{"compound": "polar orthorhombic (Pca21) ZrO2 with Ce on 6.25% of the cation sites", "system": "film orientation (001), biaxial strain +3%, one Zr30Ce2O64 SQS, switching path: uniform, polar ↔ spacer layer swap", "method": "r2SCAN", "remark": "not checked against measurements", "switching barrier Eb [meV per formula unit]": 2.3, "relative energy of the reversed state (initial state = 0, dopants not redistributed) [meV per formula unit]": 0.0, "½ΔP on switching, c-axis component [μC/cm²]": 33.8}
{"compound": "antipolar orthorhombic (Pbca) HfO2 with N on 1.56% of the anion sites and F on 1.56% of the anion sites", "system": "Hf32O62NF supercell, cell shape and volume relaxed to zero stress", "method": "r2SCAN+rVV10", "mean Bader net atomic charge on hafnium [e]": 2.73, "mean Bader net atomic charge on oxygen [e]": -1.37, "mean Bader net atomic charge on nitrogen [e]": -1.72, "mean Bader net atomic charge on fluorine [e]": -0.82}
{"compound": "CH2 on C6H6-precovered Mo(110) (1.7 C6H6/nm²)", "system": "simulation cell of 1.75 nm² in the surface plane", "method": "rev-vdW-DF2", "net Bader charge of the adsorbate [e]": -0.84, "work function change upon adsorption, ΔΦ [eV]": -0.01, "highest-frequency harmonic mode of the adsorbate [cm⁻¹]": 2931}
{"compound": "fluorinated (-111) facet of m-HfO2 (θ_F = 18.3 nm⁻²)", "system": "surface Hf atom (bonded to 4 F and 4 O; 2.3 Å below the adsorbate-free surface's top heavy atom) beside intact adsorbed AlMe2Cl, coverage 0.76 × 10¹⁴ cm⁻²", "method": "r2SCAN on r2SCAN+rVV10 geometries", "remark": "the surface is metastable, as it has a lower form; a bond of the surface opens", "ground-state QTAIM charge of Hf [e]": 2.75}
{"compound": "amorphous InGaZnO4", "system": "O atom (bonded to 3 In and 1 Zn; 3.49 Å from the defect) at an O vacancy holding one H (charge -1; as H on metal; the missing O was bonded to 1 In and 2 Ga; nearest metals Ga at 1.7 Å, Ga at 1.8 Å, In at 2.4 Å, Zn at 2.8 Å and Zn at 3.2 Å)", "method": "HSE06 on r2SCAN geometries", "remark": "such values missed their lab check; a learned potential made the glass; metals trap two of the electrons, and in HSE06 such forms are almost never as stable as charge +1", "¹⁷O C_Q [MHz]": -2.42}
{"compound": "(2×1) Si0.5Ge0.5(100) with one hydrogen atom chemisorbed on each atom of the surface dimers", "system": "etch step (*Ge)2(*SiH)Ge• + CH2F2(g) → (*Ge)2(*SiH)GeF + CH2F(g) (the dangling bond taking F from CH2F2), periodic slab with a lateral area of 1.22 nm²", "method": "transition-state theory on HSE06-D3(BJ)//r2SCAN+rVV10 with a ωB97M-V cluster correction", "remark": "r2SCAN+rVV10 missed its lab check on barriers; one random arrangement of the alloy; semilocal DFT tends to lower or remove radicals' barriers", "log₁₀[r(1 Torr, 25 °C)/s⁻¹] for reaction from the gas phase (r per free site)": -21.3, "log₁₀[r(1 Torr, 250 °C)/s⁻¹] for reaction from the gas phase (r per free site)": -10.7, "log₁₀[r(1 Torr, 600 °C)/s⁻¹] for reaction from the gas phase (r per free site)": -4.8, "log10(k/s⁻¹) for barrier crossing from the adsorbed state at 25 °C": -13.7, "log10(k/s⁻¹) for barrier crossing from the adsorbed state at 250 °C": -2.3}
{"compound": "Mg/Mo co-substituted Pca2₁ ZrO2 (Mg on 6.25% of cation sites, Mo on 6.25% of cation sites)", "system": "0 GPa, Zr28Mg2Mo2O64 quasirandom supercell, single configuration, single domain, 1-axis on the long axis, 3-axis on the polarization vector as defined from cubic fluorite", "method": "r2SCAN", "remark": "not checked against measurements", "33 component of the piezoelectric strain tensor d [pm/V]": -3.2, "31 component of the piezoelectric strain tensor d [pm/V]": -12.7, "32 component of the piezoelectric strain tensor d [pm/V]": -3.4, "15 component of the piezoelectric strain tensor d [pm/V]": -7.7, "24 component of the piezoelectric strain tensor d [pm/V]": 9.2, "d33,f of a substrate-clamped film along the c axis [pm/V]": -6.30}
{"compound": "product complex of the gas-phase silylation MnCp2 + SiH4 → Mn(SiH3)Cp + CpH", "system": "sextet", "method": "ωB97X-D3(BJ)", "remark": "a ground state's spin is unsure", "relative entropy at 298 K and 1 bar (vs. separated reactants) [J/(mol K)]": -110.8}
{"compound": "O vacancy near the interface of amorphous Al2O3 on the (001) surface of bixbyite In2O3", "system": "within a-Al2O3, 3.1 Å beyond interface 2, first shell of 3 Al", "method": "HISS", "remark": "one site in one model; one charge is only metastable; not converged with the cell's size; a lower structure may be missing; the same calculation in HSE06 missed its lab check", "charge-transition level (+2/+1) above the valence band edge of bixbyite In2O3 [eV]": 5.49, "charge-transition level (+2/0) above the valence band edge of bixbyite In2O3 [eV]": 4.78}
{"compound": "3C-GaP", "system": "zinc–magnesium complex (Zn_Ga–Mg_Ga), charge -1, spin 1/2, about Cs symmetry, nucleus: Zn with 4 P at 2.34 to 2.40 Å, part of the defect, 2.36 Å from the atom with the most spin", "method": "DD-PBE0 on HSE06 geometries", "remark": "probably depends on the cell's size; the isotropic part lacks core polarization", "a_iso(⁶⁷Zn) [MHz]": -12.7, "⁶⁷Zn anisotropic hyperfine constant b (A∥ = a + 2b) [MHz]": 3.02}
{"compound": "C–H bond cleavage in adsorbed cyclopentadienyl to give cyclo[CCHCHCHCH]* + H* on Al/Ru-terminated RuAl(110)", "method": "r2SCAN+rVV10//rev-vdW-DF2", "remark": "not checked against measurements; the slab's lower magnetic state isn't used", "energy of reaction with all species adsorbed separately [eV]": -0.14}
{"compound": "alpha-Al2O3", "space_group": "R-3c", "system": "Mo on Al's site, charge +1, spin 1, about C1 symmetry, nucleus: Mo with 6 O at 1.94 to 2.05 Å, part of the defect and with the most spin", "method": "PBEsol on HSE06 geometries", "remark": "not checked against measurements", "molybdenum-95 NQCC [MHz]": -9.01}
{"compound": "polar orthorhombic (Pca21) Hf0.25Zr0.75O2 with Gd on 6.25% of the cation sites and compensating vacancies on 1.56% of the O sites", "system": "stress-free, one quasi-random Zr23Hf7Gd2O63 cell", "method": "HSE06", "remark": "not checked against measurements", "arithmetic mean of the Voigt and Reuss bulk moduli [GPa]": 202, "shear modulus (Voigt–Reuss–Hill average) [GPa]": 100}
{"compound": "GaN", "space_group": "P63mc", "system": "Y substituting for Ga at a c-type threading screw dislocation (TSD), [0001] Burgers vector, [0001] line, energetically preferred core among those found, defect–defect distance along the line 10.4 Å", "method": "r2SCAN", "shortest bond length of Y at the dislocation core in the 0 charge state [Å]": 2.23, "Löwdin atomic charge of Y at the dislocation core (defect charge state 0) [e]": 1.14, "lowest-energy site to core center distance (q = 0) [Å]": 2.5, "percentage excess in Voronoi volume, in the pristine core, at its preferred site in charge state 0 [%]": 2.4}
{"compound": "oxidation of the Si-H bond of Si(SiH3)(OH)2-H by H2O2 in HF-containing aqueous solution, Si(SiH3)(OH)2-H modelling Si", "system": "3 more explicit waters, c(etchant) = 1 mol/L, etchant preassembled, oxidation in multiple steps", "method": "DLPNO-CCSD(T)/CBS//B3LYP-D4 plus ωB97M-V/SMD solvation", "remark": "this method missed its lab check; the change with temperature is unreliable", "lg(k/s⁻¹) per bond from Eyring theory at 80 °C and c(preassociated etchant) = 1 mol/L": -4.9}
{"compound": "surface decomposition of CH3CHCH3* to CH3CCH3* + H* on the Al termination of Ni2Al3(10-11)", "method": "optB88-vdW//rev-vdW-DF2", "remark": "the same calculation in rev-vdW-DF2 missed its lab check", "activation energy from the adsorbed reactant [eV]": 1.35}
{"compound": "diamond cubic Si", "space_group": "Fd-3m", "system": "C on Si's site next to C on Si's site, net spin 0 μB at charge 0 and 1 μB at charge -1", "method": "r2SCAN", "remark": "the spin is unsure; may be a broken-symmetry spin state; the pair isn't bound at some charges", "configuration-coordinate difference ΔQ between the q = 0 and q = -1 equilibrium geometries [amu^½ Å]": 0.66, "largest single-atom relaxation between charge states 0 and -1 [Å]": 0.07}
{"compound": "O2 adsorbed on Ru(0001) precovered with 5.9 Cl per nm²", "system": "1.02 nm² cell", "method": "rev-vdW-DF2", "net Bader charge of the adsorbate [e]": -0.85, "work function change upon adsorption, ΔΦ [eV]": 0.29, "highest-frequency harmonic mode of the adsorbate [cm⁻¹]": 636}
{"compound": "an extra Al atom in amorphous Ta36Si14N50", "system": "relaxed from the largest voids, mean over sites", "method": "r2SCAN", "remark": "not checked against measurements; a learned potential made the glass; the glass settled further at some sites; an estimate, as the glass settled further at some sites", "E_sol (ref. bulk Al) [eV]": -0.39}
{"compound": "oxidative addition PtCl2(CO)2(g) + SiHCl3(g) → PtH(SiCl3)Cl2(CO)2(g)", "method": "PW6B95-D3(BJ)//ωB97X-D3(BJ)", "remark": "the same calculation in ωB97M-V missed its lab check on activation energies", "enthalpy barrier at 298 K with respect to the free reactants on the singlet potential energy surface [kJ/mol]": 111.0}
{"compound": "(V_O + 2H) defect near the interface of orthorhombic Hf0.5Zr0.5O2(100) on an amorphous SiO2 layer", "system": "3.0 Å from interface 1, on the orthorhombic Hf0.5Zr0.5O2 side", "method": "r2SCAN", "remark": "one site in one model; a nearby site is lower; a lower state of another sort isn't counted; not checked against measurements", "defect passivation reaction energy, H2 molecule chemical-potential reference, exothermic negative, EF at midgap of orthorhombic Hf0.5Zr0.5O2 [eV]": 0.14}
{"compound": "gaseous Mo(NtBu)(NMe2)2", "system": "name: (tert-butylimido)bis(dimethylamido)molybdenum", "method": "G0W0@ωB97X-D3(BJ)//ωB97X-D3(BJ)", "remark": "not checked against measurements; a ground state's spin is unsure", "binding energy of occupied level 13, counted from the highest, with levels of like energy grouped [eV]": 13.8, "binding energy of occupied level 14, counted from the highest, with levels of like energy grouped [eV]": 15.0, "binding energy of occupied level 15, counted from the highest, with levels of like energy grouped [eV]": 15.1, "binding energy of occupied level 16, counted from the highest, with levels of like energy grouped [eV]": 15.4, "binding energy of occupied level 17, counted from the highest, with levels of like energy grouped [eV]": 15.5, "binding energy of occupied level 18, counted from the highest, with levels of like energy grouped [eV]": 16.1}
{"compound": "cubic BAs", "space_group": "F-43m", "system": "germanium atom occupying a boron lattice site (Ge_B), spin-polarized, total moment 0 μB at charge state +1 and 1 μB at charge state 0", "method": "HSE06 + one-dimensional multiphonon theory", "remark": "other routes probably dominate; such values missed their lab check badly, and real capture can be far faster", "direct multiphonon-emission cross section for conduction-band electron capture at room temperature, q = +1 [cm²]": 9.9e-15, "direct multiphonon-emission cross section for conduction-band electron capture at 150 K, q = +1 [cm²]": 2.2e-14, "direct multiphonon-emission cross section for conduction-band electron capture at 450 K, q = +1 [cm²]": 6e-15, "direct multiphonon electron capture coefficient at room temperature for the defect in charge state +1 [cm³/s]": 2e-07, "Ea of the electron capture cross section around 300 K, defect initially in charge state +1 [eV]": -0.03}
{"compound": "vapor-phase ligand metathesis of InHF2 with SiH4 giving InH2F and SiH3F", "method": "transition-state theory with Eckart tunneling on PBE0-D3(BJ)//ωB97X-D3(BJ)", "remark": "not checked against measurements; overstated, as the saddle lies below the reactants", "base-10 logarithm of the limiting high-pressure rate constant k∞ in cm³ molecule⁻¹ s⁻¹ at 100 °C": -13.2, "base-10 logarithm of the limiting high-pressure rate constant k∞ in cm³ molecule⁻¹ s⁻¹ at 200 °C": -13.2, "base-10 logarithm of the limiting high-pressure rate constant k∞ in cm³ molecule⁻¹ s⁻¹ at 300 °C": -13.1, "base-10 logarithm of the limiting high-pressure rate constant k∞ in cm³ molecule⁻¹ s⁻¹ at 400 °C": -13.0}